DFT results

According to SCAN, ordered Cd0.5Mg0.5Se (P3m1) (remark: doubtful: it includes the strain energy of another functional's geometry) has an energy of formation of -1.1 eV per atom. At the r²SCAN level, Cu2HgZrS2Te2 (C2) (-2.25% uniaxial strain along [001]) shows an energy relative to the unstrained cell of 1.145 meV/atom and a uniaxial stress, positive in tension of -0.611 GPa. At the PET-OMat-S (machine-learned potential) level, Hf3FeIr2 (P4/mmm) (-1.2% biaxial strain in the (001) plane) shows a volume of 17 Å³ per atom. According to optB88-vdW+SOC, Mg2Co3Ga (R-3m) has a density of states within about 0.2 eV of the Fermi level of 0.887 states/eV per atom, a largest spin moment on one atom of 1.262 μB and a largest orbital moment on one atom, in size of 0.084 μB. According to mTASK, V2MoO8 (P1) (P1 atomic arrangement) (remark: doubtful: a label or description may not fit the structure that was computed) has a calculated band gap of 1.9 eV. According to r²SCAN, MnRhNi6 (Fmmm) has a density of states within about 0.2 eV of the Fermi level of 0.786 states/eV per atom, a spin polarisation near the Fermi level of -54.30 % and a largest spin moment on one atom of 3.646 μB. At the r²SCAN level, M'-LuTaO4 shows an onset of strong absorption (10 per μm) of 5.077 eV, a reflectance at 589 nm of 14.07 %, a refractive index at 589 nm of 2.201, an extinction coefficient at 589 nm of 0.000, a refractive index at 193 nm of 2.494 and an extinction coefficient at 193 nm of 0.954. At the r²SCAN level, LaZnNb2O7Cl (P4/mmm) shows an energy of formation of -2.9 eV per atom. According to HSEsol, HfTa (Pm-3m) (-1.5% equibiaxial strain in (001)) has a volume of 20 Å³ per atom. At the PBEsol level, Sc3Rh2Pt (P4/mmm) (remark: doubtful: the k-mesh, or the interpolation on it, may be too coarse) shows a volume of 17 Å³ per atom. According to r²SCAN, Sc4Au3Cu (P4/mmm) ((001)-plane biaxial strain: +1.5%, cell clamped out of plane) has a density of states within about 0.2 eV of the Fermi level of 0.653 states/eV per atom and a mean in-plane stress, positive in tension of 3.473 GPa. According to r²SCAN, BaSbAs (P21/m) (under uniaxial strain of +1% in the [001] direction) (remark: doubtful) has a density of states within about 0.2 eV of the Fermi level of 0.292 states/eV per atom. According to PBEsol, ordered In0.5Ga0.5P0.25Sb0.75 (P-4m2) has an elastic constant C44 of 34.93 GPa, a Poisson's ratio (Hill average) of 0.276, a Vickers hardness (empirical estimate) of 4.143 GPa, a longitudinal speed of sound in a polycrystal of 4.034 km/s, a transverse speed of sound in a polycrystal of 2.245 km/s and an elastic Debye temperature of 241.8 K. According to LDA, ordered PbSe0.5S0.5 (P4/mmm) has an energy of formation of -0.6 eV per atom. According to r²SCAN, TiW2CrN4 (P3m1) (P3m1 chemical order, 9% hetero-pairs) has a lattice constant a of 2.838 Å, a lattice constant c of 11.04 Å, a density of 11.29 g/cm³ and a mean distance to the nearest neighbour of 2.115 Å. According to PBEsol, ZnAl2SiN4 (I-42m) has a density of 4.080 g/cm³, a mean distance to the nearest neighbour of 1.824 Å, a lattice constant a of 4.409 Å, a lattice constant c of 8.521 Å and a mean distance from the Si site to its 4 nearest neighbours of 1.755 Å. At the PBEsol level, AgTl5 (P4/mmm) (remark: without LO-TO splitting) shows a top optical phonon of 92 cm⁻¹. According to HSEsol, monoclinic Ga2S3 (Cc) has a calculated smallest direct gap of 2.880 eV. As measured, it has a band gap of 3.2 eV. According to r²SCAN, Pt5Ni4Co (P4/mmm) has a density of states within about 0.2 eV of the Fermi level of 0.957 states/eV per atom, a spin polarisation near the Fermi level of -61.52 % and a largest spin moment on one atom of 2.139 μB. According to HSE06, HfPtSe3Te (Cm) (under 1.5 GPa) has a density of states within about 0.2 eV of the Fermi level of 0.091 states/eV per atom. At the HISS level, Fe13Ge3 (Pm-3m) (+1.5% biaxial strain in the (001) plane) shows a calculated band gap of 0.0 eV. According to LDA+SOC, HfVMoGa4 (I-4m2) has a volume of 15 Å³ per atom. According to PET-OMat-S (machine-learned potential), LuCo2Ga2 (I4/mmm) (remark: without LO-TO splitting) has a top optical phonon of 293 cm⁻¹. According to SevenNet-l3i5 (machine-learned potential), Ta2V2HfCr7Mo4 (I-42m) has a lowest optical phonon at the zone centre (negative if imaginary) of 87.50 cm⁻¹.